Calculated properties

antiperovskite Mn3RhN (Pm-3m, #221) was studied in r2SCAN meta-GGA (remark: metallic, and in good metals electrons carry most of the heat), where its electronic thermal conductivity at 300 K from the Wiedemann–Franz law (PBEsol) equals 17 W m-1 K-1, its B/G equals 1.70, its longitudinal sound velocity v_L equals 6.03 km/s, its transverse acoustic velocity equals 3.46 km/s, its v_m equals 3.85 km/s, its Debye temperature θ_D equals 499 K and its minimum lattice thermal conductivity equals 1.4 W m-1 K-1.
Fe2NiPd6 (Fmmm, #69) was studied in r2SCAN meta-GGA, where its orbital-resolved DOS at E_F for Fe 3d (eV⁻¹ per Fe atom) equals 0.38, its orbital-resolved DOS at E_F for Ni 3d (eV⁻¹ per Ni atom) equals 0.85 and its orbital-resolved DOS at E_F for Pd 4d (eV⁻¹ per Pd atom) equals 0.32.
Ba4PaRu3O12 (Cm, #8) was studied in r2SCAN meta-GGA, where its E_hull equals 0.0 meV atom⁻¹, its cohesive energy (E_coh) equals 5.88 eV per atom, its volumetric mass density equals 7.21 g/cm3 and its formation energy per atom including spin-orbit coupling equals -2.514 eV per atom.
DyFe3(BO3)4 (P3_121, #152) was studied in HSE06 hybrid DFT (remark: 4f levels left out), where its calculated E_g^dir equals 3.77 eV.
Within r2SCAN+rVV10, C10H14CuN4O12 (P-1) is found to have a ΔH_f of -0.7 eV per atom.
Within r2SCAN meta-GGA, Y8PtIn2 (C2/m, #12) is found to have a minimum yttrium–platinum bond distance d_min of 2.87 Å and a minimum yttrium–indium bond distance d_min of 3.13 Å.
SrAl4Se7 (Pmn2_1, #31) was studied in r2SCAN+rVV10, where its valence-band separation E_v1 − E_v2 equals 0.00 eV.
Within r2SCAN+rVV10, K3GaSe3 (P2_1/c, #14) is found to have an electric field gradient (EFG) V_zz at gallium nuclei of 4.82 ×10²¹ V/m², a Ga-site field-gradient asymmetry parameter of 0.65, a magnitude of the Ga quadrupole coupling constant of 19.9 MHz and a maximum gallium nuclear quadrupole resonance (NQR) frequency of 10.6 MHz.